Computed values

LiN2U (space group I4_1/amd), (001) surface, film 13.8 angstroms in thickness by mBEEF -> vacuum work function 1.9 eV
Co3FePd2 (space group P3m1), (11-20) surface, film 6.5 angstroms in thickness by HSE06 -> vacuum work function 4.2 eV
CaCu2Mg2, slab model of the (010) surface, approximately 9 Å thick, indexed in the ordered unit cell, with Hg on the outermost Mg sites by HSE06 -> vacuum work function 3.3 eV
BaMgAu (space group P4/nmm), (101) surface, 15.9 Å film by PBEsol -> vacuum work function 3.4 eV